As measured, PbS (Fm-3m) has a refractive index of 3.91. When PbS (Cmcm) is calculated with RS-DDH, the optical absorption threshold at 10 per micron is 2.119 eV, the reflectance at 589 nm is 40.83 %, the n(589 nm) is 4.495, the n(193 nm) is 1.213 and the imaginary part of the refractive index at 193 nm is 2.003.